Simulation summary

* Mn2SiS4 olivine: r2SCAN total magnetic moment per atom 0.0 μ_B/atom
* Mg2FePtO6 [R3, no. 146]: HSE06 total magnetic moment per atom 0.0 μ_B/atom